Simulation summary

crystal; symmetry; case; theory; remark; result; measured
InSbSeTe2; R3m, #160; at 8 GPa; TASK; -; "reflectance at 589 nm 56.92 %; refractive index at 589 nm 4.359; extinction coefficient at 589 nm 3.429; refractive index at 193 nm 1.208; extinction coefficient at 193 nm 1.778"; -
B2 IrTi; -; -; DFT (LDA); -; "reflectance at 589 nm 46.90 %; refractive index at 589 nm 3.963; extinction coefficient at 589 nm 2.285; refractive index at 193 nm 1.104; extinction coefficient at 193 nm 2.496"; -
Nb3MoC2N2; P3m1; -; DFT (r2SCAN); -; "reflectance at 589 nm 47.00 %; refractive index at 589 nm 4.143; refractive index at 193 nm 2.212; extinction coefficient at 193 nm 2.307"; -
Ge2Ni3Pt; P4mm, #99; -; SCAN; -; "reflectance at 589 nm 53.02 %; refractive index at 589 nm 3.232; extinction coefficient at 589 nm 3.100; refractive index at 193 nm 1.630; extinction coefficient at 193 nm 1.993"; -
Al3N4Ti; Pm-3m, #221; -; DFT (r2SCAN); -; "reflectance at 589 nm 0.879 %; refractive index at 589 nm 1.181; extinction coefficient at 589 nm 0.095; refractive index at 193 nm 2.402; extinction coefficient at 193 nm 1.482"; -
CaNbO6V; P1, #1; -; DFT (r2SCAN); doubtful: two programs disagree under PBEsol; "reflectance at 589 nm 17.06 %; extinction coefficient at 193 nm 1.302"; -
ordered Hg0.75Cd0.25S0.5Se0.5; Cmm2, #35; -; DFT (r2SCAN); -; "reflectance at 589 nm 27.28 %; refractive index at 589 nm 3.033; refractive index at 193 nm 1.882; extinction coefficient at 193 nm 1.461"; -
Al2CuMo; P4/mmm, #123; -2.4% biaxial strain in the (100) plane; DFT (r2SCAN); -; "reflectance at 589 nm 43.86 %; refractive index at 589 nm 3.261; extinction coefficient at 589 nm 2.253; refractive index at 193 nm 2.466; extinction coefficient at 193 nm 2.415"; -
CuNSSi; R3m, #160; -; DFT-PBEsol; -; "reflectance at 589 nm 41.30 %; refractive index at 589 nm 3.296; extinction coefficient at 589 nm 2.001; refractive index at 193 nm 1.372; extinction coefficient at 193 nm 1.273"; -
GeIr; Pnma, #62; at 12 GPa; DFT (r2SCAN); -; "reflectance at 589 nm 38.61 %; refractive index at 589 nm 3.639; extinction coefficient at 589 nm 1.480; refractive index at 193 nm 2.672; extinction coefficient at 193 nm 2.248"; -
MoCl3 (molybdenum trichloride); Pm-3m, #221; at 1.5 GPa; DFT-PBEsol; doubtful: two programs disagree under PBEsol; "reflectance at 589 nm 42.54 %; extinction coefficient at 589 nm 0.610"; -
CPt3; P6322, #182; -; DFT (r2SCAN); -; "reflectance at 589 nm 48.66 %; extinction coefficient at 193 nm 1.982"; -
Al4As3Bi3Ga2; P3m1, #156; -; TASK; -; "reflectance at 589 nm 31.86 %; refractive index at 589 nm 3.547; extinction coefficient at 589 nm 0.379; refractive index at 193 nm 1.468; extinction coefficient at 193 nm 2.479"; -
ordered Ta0.5Nb0.5S2; P2/m, #10; -; r2SCAN+rVV10; doubtful: the result may have an error that comes from the set-up or the analysis; "reflectance at 589 nm 31.49 %; refractive index at 589 nm 1.574; extinction coefficient at 589 nm 1.601"; -
NiAs-type scandium monotelluride; -; -1.5% biaxial strain in the (10-10) plane, other dimensions held; DFT (r2SCAN); -; "reflectance at 589 nm 24.08 %; refractive index at 589 nm 1.773; extinction coefficient at 589 nm 1.285; refractive index at 193 nm 2.098; extinction coefficient at 193 nm 2.289"; -
TaP (tantalum phosphide); I41md, #109; +3% biaxial strain in the (100) plane; DFT (r2SCAN); -; "reflectance at 589 nm 47.26 %; refractive index at 589 nm 3.949; refractive index at 193 nm 2.423; extinction coefficient at 193 nm 2.508"; -
GaBSbAs; Pmm2; -; v2-sregTM; -; "reflectance at 589 nm 39.55 %; refractive index at 589 nm 4.309; extinction coefficient at 589 nm 0.574; refractive index at 193 nm 1.103; extinction coefficient at 193 nm 2.700"; -
As3GaIn5Sb3; Pmm2, #25; +1.5% biaxial strain in the (100) plane; DFT-PBEsol; -; "reflectance at 589 nm 41.58 %; refractive index at 589 nm 3.825; refractive index at 193 nm 0.796; extinction coefficient at 193 nm 2.075"; -
Zn3Ge; Immm; -; DFT-PBEsol; -; "reflectance at 589 nm 83.38 %; refractive index at 589 nm 2.373; extinction coefficient at 589 nm 6.764; refractive index at 193 nm 0.302; extinction coefficient at 193 nm 2.026"; -
BaLaN5Ti2; P4/mmm, #123; -; BEEF-vdW; -; "reflectance at 589 nm 28.72 %; refractive index at 589 nm 2.938; extinction coefficient at 589 nm 0.990; refractive index at 193 nm 2.036; extinction coefficient at 193 nm 1.236"; -
M'-LuTaO4; P2/c; +1.5% biaxial strain in the (010) plane; HSE06+BSE; -; "reflectance at 589 nm 14.12 %; refractive index at 589 nm 2.204"; -
TaS2 (tantalum disulfide); R-3m, #166; at 6 GPa; rev-vdW-DF2; -; "reflectance at 589 nm 36.23 %; refractive index at 589 nm 1.573; extinction coefficient at 589 nm 1.802; refractive index at 193 nm 2.703; extinction coefficient at 193 nm 2.267"; -
ordered SrAu5Al0.5Ga0.5; P-4m2, #115; -; MVS; -; "reflectance at 589 nm 69.29 %; refractive index at 193 nm 1.158; extinction coefficient at 193 nm 1.459"; -
Hf2Ir2Co2InSn; P-4m2; on the lattice of Hf2Ir2Co2ZnIn; DFT-PBEsol; -; "reflectance at 589 nm 47.78 %; refractive index at 589 nm 4.133; extinction coefficient at 589 nm 2.304; refractive index at 193 nm 1.762; extinction coefficient at 193 nm 2.386"; -
rhombohedral graphite (C); R-3m; +2% uniaxial strain along [0001]; DFT (r2SCAN); -; "reflectance at 589 nm 26.89 %; refractive index at 589 nm 2.501; extinction coefficient at 589 nm 1.194; refractive index at 193 nm 0.836; extinction coefficient at 193 nm 0.618"; unstrained C (diamond, Fd-3m): refractive index = 2.4173 (298 K, type I)
Ag2CdSnTe4; I-42m, #121; +2% uniaxial strain along [001]; WC; -; "reflectance at 589 nm 31.32 %; refractive index at 589 nm 3.287; extinction coefficient at 589 nm 0.876; refractive index at 193 nm 1.231; extinction coefficient at 193 nm 1.964"; -
ZnO (zinc oxide); P3m1, #156; +2.4% uniaxial strain along [11-20], other dimensions held; hybrid DFT (HSE06); -; "reflectance at 589 nm 12.19 %; refractive index at 589 nm 2.073; extinction coefficient at 589 nm 0.000; refractive index at 193 nm 1.892; extinction coefficient at 193 nm 0.350"; unstrained ZnO (wurtzite, P63mc): refractive index = 2.029 (300 K, one of two principal indices)
post-perovskite magnesium metasilicate; -; -; HSE06+BSE; -; "reflectance at 589 nm 8.759 %; refractive index at 589 nm 1.841"; MgSiO3 (clinoenstatite): refractive index = 1.66 (at 589 nm, single value)
BaNiCl6; R-3m; -; DFT (r2SCAN); doubtful: two programs disagree under PBEsol; "reflectance at 589 nm 19.12 %; extinction coefficient at 589 nm 1.057"; -
A15 trimolybdenum silicide; Pm-3n, #223; -3% biaxial strain in the (001) plane; DFT-PBEsol; -; "reflectance at 589 nm 55.88 %; refractive index at 589 nm 4.097; extinction coefficient at 589 nm 3.341; refractive index at 193 nm 1.798; extinction coefficient at 193 nm 2.597"; -
Co2LiZr2; Immm, #71; -3% uniaxial strain along [010]; DFT (r2SCAN); -; "reflectance at 589 nm 55.81 %; refractive index at 589 nm 3.394; extinction coefficient at 589 nm 3.378; refractive index at 193 nm 0.840; extinction coefficient at 193 nm 2.287"; -
GaHgIr2; Fm-3m, #225; -; MS-B86bl; doubtful; "reflectance at 589 nm 49.69 %; refractive index at 589 nm 3.017; extinction coefficient at 589 nm 2.802"; -